Calculated properties

Crystal & Symmetry & Case & Functional & Remark & Work function [eV] & lab value \\
\hline
rutile-type IrO$_2$ (001) & - & slab thickness = 9.5 Å & DFT-PBE & - & 4.83 & - \\
BeZrB & - & thin (11$\bar{2}$0)-oriented layer, roughly 8 angstroms thick, using the ordered phase's crystallographic axes, outermost beryllium atoms replaced by gallium & DFT (LDA) & - & 4.69 & - \\
monoclinic NiP2 & C2/c & (001) surface, 7.3 Å film & DFT-PBEsol & - & 5.10 & - \\
WO$_2$ & - & O-site P ($\mathrm{P_{O}}$) in a sheet, x_P = 7.14% & DFT-r2SCAN & doubtful & 7.07 & - \\
AlCu (110) & #123 & slab thickness = 6.0 Å & DFT-r2SCAN & - & 4.56 & - \\
Ge$_2$SiC (11$\bar{2}$0) & #160 & slab thickness = 5.3 Å & DFT-PBE & - & 4.49 & - \\
Pt2GeSi & Pmc21 & (110) surface, 9.3 Å film & DFT (LDA) & - & 5.03 & - \\
rhombohedral Sb (11$\bar{2}$0) & #166 & slab thickness = 19.5 Å & PW91 & - & 4.41 & Sb (R-3m): work function 4.7 eV \\